DFT results

ScInAlN$_{3}$ [P3m1], neutral vacancy on the Sc sublattice, 24-atom cell by GGA-PBEsol (remark: doubtful) -> net spin moment of the cell 0.366 μB, largest spin moment on one atom 0.022 μB
ZrSe$_{2}$ [P2$_{1}$/c], Zr-site Nb, 25% Nb by revTPSS -> net spin moment of the cell 0.969 μB, largest spin moment on one atom 0.630 μB
ordered Ta$_{1.5}$Nb$_{0.5}$O$_{5}$ [P1] by GGA-PBEsol -> hole mass (harmonic mean over directions) 3.941 m_e, energy of mixing from Nb2O5 and Ta2O5 in the C2/c structure 0.673 meV/atom
HfZrSi$_{2}$O$_{8}$ [I-4], Si-site Ga (site 1 of 2), 1 in 4 by GGA-PBE -> lattice constant a 4.822 Å, lattice constant c 10.58 Å, mean distance from the doped site to its 4 nearest neighbours 1.860 Å, change in volume per atom 2.771 %
hexagonal Y$_{2}$O$_{2}$S [P-3m1], (11-20) face, 7.5 Å film by vdW-DF-cx (remark: doubtful: it includes the strain energy of another functional's geometry) -> surface energy 1.50 J/m2
Mg2SnSiN4 [Pc], neutral N vacancy (site 1 of 4), 32-atom cell by BLYP -> net spin moment of the cell 0.999 μB, largest spin moment on one atom 0.130 μB
GeSi$_{2}$O$_{6}$ [C222] by r²SCAN -> mean electron mass 0.53 m_e
Cd2ZnS3 [P3m1], (11-20) surface, 4.1 Å film by MACE-MPA-0 (machine-learned potential) -> surface energy 0.24 J/m2